{"formula": "Ta4Nb3", "sg": "R-3m", "case": "neutral Ta vacancy (next to 4 Nb and 4 Ta), 28-atom cell", "xc": "HSE06", "density of states within about 0.4 eV of the Fermi level [states/eV per atom]": 1.003}
{"formula": "PdAu4Al", "sg": "Amm2", "case": "substitutional Cd on the Pd site, 1 in 6", "xc": "r2SCAN+rVV10", "density of states within about 0.4 eV of the Fermi level [states/eV per atom]": 0.324}
{"formula": "Y5Si3", "sg": "P63/mcm", "case": "substitutional Na on the Si site, 8.33% Na", "xc": "HSE06", "density of states within about 0.4 eV of the Fermi level [states/eV per atom]": 0.528}
{"formula": "La2Cu3AuAs4", "sg": "P-4m2", "case": "neutral La vacancy, 40-atom cell", "xc": "PBEsol", "density of states within about 0.4 eV of the Fermi level [states/eV per atom]": 0.279}
{"formula": "tetragonal diplatinum silicide", "xc": "WC", "remark": "doubtful", "density of states within about 0.4 eV of the Fermi level [states/eV per atom]": 0.276}
{"formula": "Ta3Mo2", "sg": "R-3m", "case": "neutral Mo vacancy, 35-atom cell", "xc": "r²SCAN", "density of states within about 0.4 eV of the Fermi level [states/eV per atom]": 0.735}
{"formula": "ordered Si0.5Sn0.5", "sg": "P2/m", "xc": "N12", "density of states within about 0.4 eV of the Fermi level [states/eV per atom]": 0.131}
{"formula": "Ta3Mo3S5NSe6", "case": "2D sheet, far pair", "xc": "optB86b-vdW", "density of states within about 0.4 eV of the Fermi level [states/eV per atom]": 0.518}
{"formula": "Co2Ni2PdPt5Cu6", "sg": "P1", "xc": "PBEsol", "density of states within about 0.4 eV of the Fermi level [states/eV per atom]": 1.011, "spin polarisation near the Fermi level [%]": -30.54, "largest spin moment on one atom [μB]": 1.766, "energy of mixing from Co2Ni3Pt5Cu6 and Co2Pd3Pt5Cu6 in the P1 structure [meV/atom]": 11.36}
{"formula": "Pd3Ni4Ge4", "sg": "Imm2", "xc": "HSE06", "density of states within about 0.4 eV of the Fermi level [states/eV per atom]": 0.274}
{"formula": "Ga4NAs3", "sg": "Amm2", "case": "neutral N vacancy, 32-atom cell", "xc": "r2SCAN+SOC", "density of states within about 0.4 eV of the Fermi level [states/eV per atom]": 0.126}
{"formula": "TiZr2TaSe8", "sg": "C2/m", "xc": "r2SCAN+D3(BJ)", "density of states within about 0.4 eV of the Fermi level [states/eV per atom]": 0.351}
{"formula": "ordered Zr0.875Ti0.125N", "sg": "P4/mmm", "case": "neutral B in an interstitial position, 32-atom cell", "xc": "r²SCAN", "density of states within about 0.4 eV of the Fermi level [states/eV per atom]": 0.297}
{"formula": "MnCuZn6", "sg": "P4/mmm", "case": "neutral Mn-on-Cu antisite, 32-atom cell", "xc": "PBEsol", "density of states within about 0.4 eV of the Fermi level [states/eV per atom]": 0.429, "spin polarisation near the Fermi level [%]": -26.99, "net spin moment of the cell [μB]": 13.74, "largest spin moment on one atom [μB]": 3.090}
{"formula": "Hf3ZrS5Te3", "sg": "P3m1", "xc": "r2SCAN+D3(BJ)", "density of states within about 0.4 eV of the Fermi level [states/eV per atom]": 0.199}
{"formula": "Ni2Al9", "sg": "P21/c", "xc": "LDA", "density of states within about 0.4 eV of the Fermi level [states/eV per atom]": 0.328}